Computed values

| Formula | Symmetry | Method | Occupation n_3d per Fe atom | Iron 3d band centre (filled states only, Fermi level at zero) [eV] | Occupation n_2p per B atom | Boron 2p band centre (filled states only, Fermi level at zero) [eV] |
|---|---|---|---|---|---|---|
| SrFe12B6 | R-3m | r²SCAN | 6.7 | -2.88 | 2.8 | -4.07 |